First-principles data

| crystal | symmetry | system | theory | remark | ionization energy [eV] |
|---|---|---|---|---|---|
| HgIn4P4S | R3m | (11-20) surface, 6.2 Å film | HSE06 | - | 5.74 |
| Hf3S3Se2Te | - | neutral Te-on-S antisite in a sheet, 36-atom cell | PBEsol | - | 5.24 |
| CaY2Se4 | Imma | (110) surface, 11.6 Å film | PBEsol | - | 5.26 |
| rhombohedral PbSnPo$_2$ (11$\bar{2}$0) | R$\bar{3}$m | 9.2 Å thick layer | PBEsol | - | 4.37 |
| monoclinic Hf$_3$N$_4$ (0 0 1) | C2/m | 16.2 Å thick layer | r2SCAN | - | 5.41 |
| orthorhombic SrCaMgAsSb (1 1 0) | Cmc2$_1$ | 8.7 Å thick layer | HSE06 | - | 3.37 |
| ScTeI | - | S$_\text{Te}$ in a sheet, site fraction 1/12 | HSE06 | doubtful | 5.76 |
| monoclinic MgAu$_2$F$_8$ | C2/m | 2D form, 1 ML | r2SCAN+D3(BJ) | - | 8.46 |
| YHOSe | P21/m | (010) surface, 5.9 Å film | PBEsol | - | 4.87 |
| KTaO3 | R-3 | (11-20) surface, 10.9 Å film | PBEsol | - | 6.54 |
| tetragonal Sn$_2$HgS$_3$ (1 0 0) | I4/mmm | 3.9 Å thick layer | HSE03+SOC | doubtful: this k-mesh is coarse for a metal | 5.89 |
| monoclinic Sr$_2$Bi$_2$O$_2$Te$_3$ (0 1 0) | C2/m | 8.5 Å thick layer | HISS+SOC | - | 4.75 |
| orthorhombic Ga$_2$AlN$_2$P (1 0 0) | Imm2 | 5.1 Å thick layer | HSE06 | - | 5.99 |
| orthorhombic TlHgCl$_3$ (0 1 0) | Pnma | 8.6 Å thick layer | PBEsol | - | 6.69 |
| monoclinic AuBa2N2 | C2/c | (010) facet, film 4.3 angstroms in thickness | PBEsol | - | 1.84 |
| ScBr$_3$ | - | Se$_\text{Br}$ in a sheet, doped with 16.7% selenium | r2SCAN | - | 6.99 |